Task: estimate the r²SCAN+U result for potassium neptunium oxide (KNp3O9) [P1].
Answer: ΔE_f -2.9 eV atom⁻¹

Q: What does r2SCAN give for NbSn3 intermetallic [Imm2]?
A: The ΔE_f is 0.0 eV atom⁻¹.

Q: What does r2SCAN give for Ta3Ir4Ga intermetallic [Pmmm]?
A: The R(450 nm) is 54 %, the R(550 nm) is 50 %, the R(633 nm) is 48 % and the R(650 nm) is 47 %.

Task: estimate the r2SCAN result for LaAgAl6 intermetallic [P4/mmm].
Answer: average interband contribution to Im(ε) in the 800–2500 nm range 39

Task: estimate the r2SCAN result for BaSi(PO4)2 [R-3m].
Answer: mean atoms-in-molecules (AIM) basin volume for Ba 27.3 Å³, mean atoms-in-molecules (AIM) basin volume for Si 2.4 Å³, mean atoms-in-molecules (AIM) basin volume for P 2.6 Å³ and mean atoms-in-molecules (AIM) basin volume for O 15.0 Å³

Q: What does r²SCAN+U give for Pr4V5Si4O22 [P-1]?
A: The modulus of rigidity (G) is 81.1 GPa, the modulus of elasticity in tension is 209 GPa, the negative ratio of transverse to axial strain is 0.29, the mass per unit volume is 5.17 g cm⁻³, the bulk modulus is 166 GPa and the universal anisotropy index A^U is 0.31.

Task: estimate the r²SCAN+rVV10 result for Th5PSe4 [I4/mmm].
Answer: dip position in the reflection spectrum 440 nm and reflectance at the local minimum of the reflection spectrum 16 %

Q: What does r²SCAN+rVV10 give for indium gallium antimonide (InGa4Sb5) [R3m]?
A: The calculated E_g^dir is 0.13 eV and the calculated SOC-corrected band gap is 0.00 eV.

Q: What does r²SCAN+U give for strontium manganese vanadium oxide (Sr3Mn2VO9) [P2/c]?
A: The nearest-neighbour V–O distance is 1.77 angstrom, the nearest-neighbour Mn–O distance is 1.90 angstrom and the nearest-neighbour Sr–O distance is 2.64 angstrom.

Task: estimate the r²SCAN+U+rVV10 shifted to the HSE06 gap result for nickel iron chloride (NiFeCl6) [C2/m].
Answer: n(0) 2.16, electronic part of the relative permittivity (ε_el) 4.65, n(589 nm) 2.48, optical anisotropy Δn in the long-wavelength limit 0.375, 589 nm birefringence 0.919 and threshold energy for direct absorption of 1 per micrometer 1.78 eV

Q: What does HSE06 give for rubidium strontium cadmium bromide (Rb3SrCd2Br9) [P-3m1]?
A: The calculated VBM–CBM gap is 3.4 eV.

Q: What does r2SCAN give for zirconium bismuth sulfide (Zr2BiS) [R3m]?
A: The real part of the dielectric function at 633 nm is 0.88 and the Im(ε) at 633 nm is 24.

Q: What does r2SCAN give for Y2AgAu3Al4 intermetallic [P-4m2]?
A: The Al 3p electron count per atom (filled states) is 2.5 and the aluminum 3p band centre (filled states only, Fermi level at zero) is -3.22 eV.

Task: estimate the r²SCAN+U result for radium europium nickel oxide (RaEu2NiO5) [Immm].
Answer: ΔE_f -2.7 eV atom⁻¹

Q: What does r²SCAN+rVV10 give for CsK2Na3Br6 [C2/m]?
A: The nearest-neighbour Na–Br distance is 2.93 angstrom, the nearest-neighbour K–Br distance is 3.26 angstrom and the nearest-neighbour Cs–Br distance is 3.42 angstrom.

Task: estimate the r²SCAN+rVV10 shifted to the HSE06 gap result for thallium terbium holmium sulfide (Tl2TbHoS4) [P2/m].
Answer: index of refraction along b at a wavelength of 589 nm 2.73, index of refraction along a at a wavelength of 589 nm 2.73 and refractive index n for 589 nm light polarised normal to (001) 2.82

Q: What does r²SCAN+rVV10 give for Pb3Bi2Se6 [R-3m]?
A: The E above hull is 4 meV atom⁻¹, the cohesive energy per atom is 3.34 eV atom⁻¹, the mass per unit volume is 7.89 g cm⁻³ and the ΔH_f (incl. SOC) is -0.458 eV atom⁻¹.

Task: estimate the r2SCAN result for Ca2Pd3AuGa4 intermetallic [P-4m2] (remark: metallic, and in good metals electrons carry most of the heat).
Answer: K/μ 6.39, longitudinal wave velocity 3.77 km/s, transverse acoustic velocity 1.36 km/s, Debye velocity 1.54 km/s, Debye temperature 171 K and theoretical minimum κ_L 0.50 W/(m·K)

Task: estimate the r2SCAN result for Ag6Al intermetallic [R-3].
Answer: σ_abs/V for a small spherical nanoparticle in water at λ = 400–700 nm 31 μm²/μm³ and σ_abs/V for a small spherical nanoparticle in water at λ = 700–1350 nm 1.0 μm²/μm³

Q: What does r2SCAN give for Sc3ZrAl8 intermetallic [P3m1]?
A: The σ_abs/V for a small spherical nanoparticle in water at λ = 400–700 nm is 12 μm²/μm³ and the σ_abs/V for a small spherical nanoparticle in water at λ = 700–1350 nm is 4.5 μm²/μm³.

Task: estimate the r2SCAN result for LaMgPd4Ga2 intermetallic [R-3m].
Answer: bulk elastic modulus 108 GPa

Task: estimate the r2SCAN result for Ba2PtCuAl4 [Amm2].
Answer: volume 24 A^3/atom

Q: What does r2SCAN give for Mg5PdAu4 [P4/mmm]?
A: The modulus of rigidity (G) is 31.6 GPa, the modulus of elasticity in tension is 85.2 GPa, the negative ratio of transverse to axial strain is 0.35, the mass per unit volume is 9.85 g cm⁻³, the bulk modulus is 94.9 GPa and the universal anisotropy index A^U is 3.6.

Q: What does r2SCAN give for sodium lithium plutonium oxide (Na3Li2PuO6) [C2/m]?
A: The ΔE_f is -2.2 eV atom⁻¹.